r²SCAN predicts that Y3Ir5B2 (P4/mbm) has a DOS at EF of 0.23 per eV per atom. HSE gives C8H10CuN6S2 (P-1) a calculated Eg of 3.38 eV. HSE predicts that Sr2Mn2O5 (Cmmm) has a calculated Eg of 2.13 eV. r²SCAN shifted to the HSE06 gap+SOC gives CuAuAl2O4 (P-6m2) a calculated blueshift of the absorption onset from the bandgap of 0.38 eV, an absorption threshold for vertical transitions at α = 10 μm⁻¹ of 2.53 eV, a coefficient of direct absorption for 589 nm light of 0.00 per μm and an ideal solar cell efficiency for a 0.5 μm thick absorber with direct absorption only of 10.0 %. HSE gives LaMo2O7F (P2/c) a calculated Eg of 4.62 eV. r²SCAN gives Y2Rh5Sb2 (P4/mmm) a shortest Rh–Sb bond length of 2.50 angstrom, a first-neighbor distance r(Rh–Rh) of 2.89 angstrom, a shortest Y–Rh bond length of 2.89 angstrom and a shortest Y–Sb bond length of 3.37 angstrom. r²SCAN predicts that Ti8Sn2C3N3 (P-3m1) has an ε1 at 633 nm of -4.7 and an ε″(633 nm) of 27. r²SCAN+rVV10 predicts that Fr3Cu2Cl6 (I4/mmm) has a net magnetic moment μ of 0.00 μB per atom.